HSE06 gives a substitutional carbon defect (C_Si) near the SiO2-on-SiC interface (4H polytype, (1-100) plane) (1.3 Å into 4H-SiC from interface 2, site bonded to 3 C + 1 O) (remark: one site in one model) a net spin polarization N↑ − N↓ in charge state 0 of 0.00 Bohr magnetons, a nearest-neighbour distance of the C atom (C–O), q = 0 of 1.435 Å and a net atomic charge on the C atom from IAO population analysis, charge state 0 of 0.28 e. HISS gives a complex of a Sn substitutional and interstitial F in elemental silicon (Si) (M_tot = 1 μ_B at q = 0, M_tot = 0 μ_B at q = -1, metastable state at q = 0) (remark: one charge is never the lowest (negative U); such values missed their lab check) a full width at half maximum of the emission band at 0 K for electron capture at charge 0 of 0.19 eV. rev-vdW-DF2//r²SCAN+rVV10 predicts that the reaction Sb(CH3)3(g) → Sb(CH3)2* + CH3* (dissociative adsorption) at two atoms of one trimer (bare As and bare As) on clean GaAs(111)B(2×2) slab (lateral cell area of 1.66 nm²) (remark: not checked against measurements; other bonds change too) has a reaction energy from separated reactants to product of 0.51 eV. harmonic transition-state theory on optB88-vdW//rev-vdW-DF2 predicts that TiCl4* + SiH3* → TiCl3* + SiH3Cl* on Si/Ti-terminated C54-phase TiSi2(131), indexed in the a < b < c setting (remark: the same calculation in rev-vdW-DF2 missed its lab check on barriers; the saddle has no imaginary mode on a rigid slab; the barrier may be too low, as DFT didn't follow the whole path) has a lg(k_f/s⁻¹) at 200 °C, site-normalised, unit coverages of -0.6, a lg(k_f/s⁻¹) at 300 °C, site-normalised, unit coverages of 1.8, a lg(k_f/s⁻¹) at 400 °C, site-normalised, unit coverages of 3.4 and a log10(k_rev/s⁻¹) at 300 °C, per site at unit coverages of 0.9. RPBE on r²SCAN geometries predicts that an Ir dopant on a N site in vanadium(III) nitride (VN) (space group P-6m2) (element-rich limits at μ_i = μ_i(pure element) or where a vacancy formation energy reaches zero, other compounds neglected) (remark: not checked against measurements; may not be converged with the cell's size) has a solution energy of Ir under V-rich conditions, relative to bulk Ir of 6.94 eV and a solution energy of Ir under N-rich conditions, relative to bulk Ir of 8.88 eV. HSE06 predicts that C on Si's site with added H near the interface of pseudomorphic Si0.75Ge0.25 on Si(001) (3.4 Å into the Si from interface 1) (remark: one site in one model; not checked against measurements) has a binding energy (positive if bound) relative to interstitial H 6.8 Å into the Si (Fermi level at the VBM of Si0.75Ge0.25) of 0.52 eV, a binding energy (positive if bound) relative to interstitial H 6.8 Å into the Si (Fermi level at mid-gap of Si0.75Ge0.25) of 0.97 eV and a binding energy (positive if bound) relative to interstitial H 6.8 Å into the Si (Fermi level at the CBM of Si0.75Ge0.25) of 0.75 eV. r2SCAN gives Pd at the coincidence-site interface formed by Cu(111) and wurtzite-type AlN(0001) with Al termination (solute replacing the most compressed Cu atom, one per 0.72 nm², 13:9 surface-cell coincidence, 13.9° rotation, strain on AlN -2.2% and -2.2%) (remark: not checked against measurements; an idealized interface, with no sites tried inside the AlN) a segregation energy ΔE_seg from a bulk Cu substitutional site (negative if bound) of -0.01 eV. r²SCAN on r²SCAN+rVV10 geometries gives an O atom (in O3Ru; bonded to Ru) of reacted RuO4 (split into O2Ru (on Ge and Si), O (on Ge and Si) and O (on Si)) on chlorine-passivated Si0.5Ge0.5(100)-2×1 surface (one Cl on each dimer atom) (adsorption density 0.82 nm⁻²) (remark: one random arrangement of the alloy; other products may be lower; less sure, as electrons probably drifted into a level that the hole pulls down) a final-state partial charge on O from Bader analysis, including the charge of the core hole of -0.41 e and a Bader electron gain ΔN of the adsorbate in response to core ionization (overestimates the transferred charge) of 0.69. HSE06 on r²SCAN geometries predicts that a Zn atom (bonded to 4 O; 2.68 Å from the defect) at an O vacancy holding one H (charge +1; as H on metal; the missing O was bonded to 1 In, 1 Ga and 1 Zn; nearest metals Ga at 1.9 Å, Zn at 2.2 Å, Zn at 2.7 Å, In at 3.0 Å and Ga at 3.7 Å) in amorphous In-Ga-Zn oxide (In:Ga:Zn = 2:1:2) (remark: such values missed their lab check; a learned potential made the glass) has a C_Q (e²qQ/h) of ⁶⁷Zn of 20.9 MHz. HSE06 predicts that a complex of a W dopant on an In site and a Ga vacancy in indium gallium zinc oxide (InGaZnO4) (space group P2/m) (ordered cation arrangement, at the In site with 6 O nearest neighbours, mean distance 2.19 Å, net magnetization 1 μB in charge state +1 and 0 μB in charge state 0, metastable structure in charge state +1) (remark: the same atoms are lower as another defect; such values missed their lab check) has a full width at half maximum of the emission band at 0 K for electron capture at charge +1 of 0.48 eV. r²SCAN-D4/SMD//B3LYP-D4 predicts that the aqueous reaction of water with the InSb model cluster In(OH)2(H2O)-SbH2 that breaks the In–Sb bond (hydrolysis in pure water, 3 additional explicit water molecules) (remark: this method missed its lab check; the change with temperature is unreliable; B3LYP-D4 and ωB97M-V disagree, so the saddle may be misplaced; the metal has fewer neighbors than in many solids, so may react far more easily than its film; the metal may hold too few waters; ωB97M-V's barriers on metals are below measured ones) has a per-bond log10 TST rate (rate in s⁻¹) in water alone at T = 80 °C of -4.0 and a per-bond log10 TST rate (rate in s⁻¹) in water alone at T = 160 °C of -1.7. LDA predicts that monoclinic (P21/c) Hf0.5Zr0.5O2 with Sc on 9.38% of the cation sites and P on 9.38% of the cation sites (stress-free, one quasi-random Hf13Zr13Sc3P3O64 cell) has a mean static dielectric constant at fixed strain of 17.5, a lowest principal static κ at fixed strain of 14.9, a middle principal static relative permittivity at fixed strain of 16.6 and a largest eigenvalue of the static dielectric tensor at fixed strain of 21.0.